First-principles data

H interstitial near the SiO2–Si(111) interface, bonded to 2 Si (charge +1) or 1 Si (charge -1), 2.5 Å into Si from interface 2 by HISS (remark: one site in one model; a metastable level in HSE06; the same calculation in HSE06 missed its lab check) => (+1/0) charge transition level above the Si VBM 1.17 eV, (0/-1) charge transition level above the Si VBM 0.92 eV
Si dangling bond (backed by two N and one O) with P in place of the Si near the interface of Si4O5N2 on Si(001), 4.1 Å into the a-Si4O5N2 from interface 1 by DFT-HSE06 (remark: one site in one model; one charge is only metastable; includes a wider rearrangement of the stack; this method missed its lab check) => (0/-1) charge transition level above the Si VBM 2.26 eV